DFT results

- ZrAuZn2 [Fm-3m]: MACE-MPA-0 (machine-learned potential) shear modulus (VRH average) 50.96 GPa, E_Hill 134.2 GPa, elastic tensor component C11 165.8 GPa, elastic tensor component C12 99.49 GPa, elastic tensor component C44 68.00 GPa, VRH Poisson's ratio 0.316
- InGa5NP4As [R3]: MACE-MPA-0+D3(BJ) (machine-learned potential) shear modulus (VRH average) 37.36 GPa, E_Hill 96.56 GPa, elastic tensor component C11 127.7 GPa, elastic tensor component C12 54.79 GPa, elastic tensor component C13 41.88 GPa, elastic tensor component C33 166.8 GPa